First-principles data

We ran r²SCAN on an O atom (bonded to 1 In, 1 Ga and 1 Zn; 2.67 Å from the defect) at an O vacancy (charge 0; the missing O was bonded to 1 In, 1 Ga and 2 Zn; nearest metals Ga at 1.6 Å, Zn at 1.8 Å, In at 2.2 Å, Zn at 2.6 Å and Ga at 3.5 Å) in a-InGaZnO4 at a low density of 5.53 g/cm³ (remark: such values missed their lab check; a learned potential made the glass; the sign means little, as η is near 1) and found that its quadrupole coupling C_Q of ¹⁷O is 5.64 MHz and its field-gradient asymmetry η is 0.98.